Formula; Space group; System; Method; Remark; Result; experimental value
Ga; Cmce; -; DFT-PBEsol; doubtful; ⟨v_F⟩ 7.693 10⁵ m/s; -
CdZn2Sn; F-43m, cubic; -; SCAN; -; ⟨v_F⟩ 10.51 10⁵ m/s; -
NaTl-type LiGa; -; -; DFT-PBE; -; ⟨v_F⟩ 6.148 10⁵ m/s; -
Mn2PtPd; Pmmm, orthorhombic; -; DFT-PBEsol; "not the ground state; doubtful"; ⟨v_F⟩ 5.695 10⁵ m/s; -
Fe2CoCu; Cmmm; -; DFT-PBEsol; -; "⟨v_F⟩ 3.163 10⁵ m/s; degree of spin polarisation around E_F -46.55 %; largest single-site spin moment (m_max) 2.545 Bohr magnetons"; -
TiCoIrAl; Pmmm; +2% biaxial strain in the (010) plane; DFT-PBE; -; "⟨v_F⟩ 3.878 10⁵ m/s; mean in-plane normal stress in the tension-positive convention 5.951 GPa"; -
α-MnTe; -; -3% biaxial strain in the (0001) plane, other dimensions held; DFT (LDA); -; "⟨v_F⟩ 3.257 10⁵ m/s; largest single-site spin moment (m_max) 3.971 Bohr magnetons; strain energy per atom 15.98 meV/atom; mean in-plane normal stress in the tension-positive convention -3.932 GPa"; unstrained MnTe (NiAs type, P63/mmc): ordered moment 5 μB (for Mn)
MnFeNi; Imm2, orthorhombic; +1.2% biaxial strain in the (001) plane; DFT-PBEsol; doubtful; "⟨v_F⟩ 2.171 10⁵ m/s; strain energy per atom 5.218 meV/atom; mean in-plane normal stress in the tension-positive convention 6.851 GPa"; -
CdSe; Fm-3m, cubic; -; DFT-PBEsol; -; "⟨v_F⟩ 4.451 10⁵ m/s; Hill-averaged shear modulus G_H 30.72 GPa; VRH Young's modulus 80.70 GPa; energy difference ΔE with respect to the zincblende phase 94.37 meV/atom"; CdSe (P63mc): shear modulus 15 GPa (polycrystal, 298 K), Young's modulus 50 GPa
AuGa2; P4/mmm, tetragonal; -; DFT-r2SCAN; doubtful; ⟨v_F⟩ 9.883 10⁵ m/s; -
TiNbN2; P4/mmm; -; DFT-r2SCAN; doubtful; ⟨v_F⟩ 7.667 10⁵ m/s; -
MgSnSb2; R3m, rhombohedral; -; LDA+SOC; -; ⟨v_F⟩ 3.624 10⁵ m/s; -
Zn2CdPb; F-43m; -; PBE+D3(BJ); -; ⟨v_F⟩ 10.15 10⁵ m/s; -
TaNbC; P3m1, trigonal; +1.5% biaxial strain in the (11-20) plane; DFT-PBE; doubtful; ⟨v_F⟩ 2.795 10⁵ m/s; -
TaCo2Ag; Fm-3m, cubic; on the lattice of TaRu2Ag; DFT-PBE; -; "⟨v_F⟩ 2.668 10⁵ m/s; largest single-site spin moment (m_max) 0.000 Bohr magnetons"; -
FeCoAgPb; F-43m, cubic; -; DFT-r2SCAN; -; "⟨v_F⟩ 2.766 10⁵ m/s; largest single-site spin moment (m_max) 3.115 Bohr magnetons"; -